Computed values

1. initially clean GaAs(110) with 2.2 adsorbed HCl molecules per nm², 1.35 nm² cell: r²SCAN+rVV10 (remark: from a provisional projection) initial-state average ICOHP of the back bonds to Ga left unbroken, for surface As that gains 1 added H neighbours -5.25 eV, mean ICOHP per intact As–Ga back bond in the modified surface, surface As carrying 1 added H -4.92 eV